According to DFT-PBEsol, HfCoSi [Pnma] (+2.4% biaxial strain in the (001) plane) has an average DOS within approximately ±0.4 eV of the Fermi level of 0.696 states/eV per atom, a strain energy per atom of 14.17 meV per atom and an avg. in-plane stress (+ = tension) of 6.522 GPa.
According to LDA (VWN), Hf2Ti2O7 [C2/m, monoclinic] has an average DOS within approximately ±0.4 eV of the Fermi level of 0.503 states/eV per atom, a spin polarisation near the Fermi level of 84.68 % and a maximum local spin moment of 0.802 Bohr magnetons.
At the DFT-r2SCAN level, Sn2Rh [Cmce, orthorhombic] (+2% biaxial strain in the (010) plane) shows an average DOS within approximately ±0.4 eV of the Fermi level of 0.359 states/eV per atom, a strain energy per atom of 9.943 meV per atom and an avg. in-plane stress (+ = tension) of 3.733 GPa.
According to DFT-r2SCAN, In5AgAuPd5 [Cm, monoclinic] (+0.5% biaxial strain in the (100) plane) has an average DOS within approximately ±0.4 eV of the Fermi level of 0.371 states/eV per atom, a strain energy per atom of 0.616 meV per atom and an avg. in-plane stress (+ = tension) of 0.876 GPa.
At the HSE06+D3(BJ) level, SnHfSe2Te2 [P3m1, trigonal] (at 3 GPa) shows an average DOS within approximately ±0.4 eV of the Fermi level of 0.145 states/eV per atom.
At the DFT-r2SCAN level, Ni3CuAg6Ru6 [Fmm2, orthorhombic] shows an average DOS within approximately ±0.4 eV of the Fermi level of 0.971 states/eV per atom.
At the v2-sregTM level, GaOsO4 [P2_1/c, monoclinic] (-1% biaxial strain in the (100) plane) shows an average DOS within approximately ±0.4 eV of the Fermi level of 0.539 states/eV per atom.
According to SCAN+rVV10, NbTaS4 [P-3m1, trigonal] (+2% biaxial strain in the (0001) plane) has an average DOS within approximately ±0.4 eV of the Fermi level of 0.682 states/eV per atom.
According to r²SCAN+SOC, Al5NbTi6 [Cmmm, orthorhombic] (+2.4% biaxial strain in the (010) plane, other dimensions held) (remark: doubtful: the average over energy may be far from the value at the Fermi level itself, and can even change the other way) has an average DOS within approximately ±0.4 eV of the Fermi level of 0.824 states/eV per atom.
According to DFT-r2SCAN, NbOF2 [P4/mmm] has an average DOS within approximately ±0.4 eV of the Fermi level of 0.496 states/eV per atom.
At the DFT-PBEsol level, Zn4FeSc2Ge2 [I4/mmm, tetragonal] (no spin) shows an average DOS within approximately ±0.4 eV of the Fermi level of 0.704 states/eV per atom and an E − E_FM (reference started ferromagnetic) of 337.0 meV per Fe atom.
According to TM, AlFe2Hf [P4/mmm, tetragonal] (P4/mmm order with 67% unlike pairs) has an average DOS within approximately ±0.4 eV of the Fermi level of 0.879 states/eV per atom and a maximum local spin moment of 0.424 Bohr magnetons.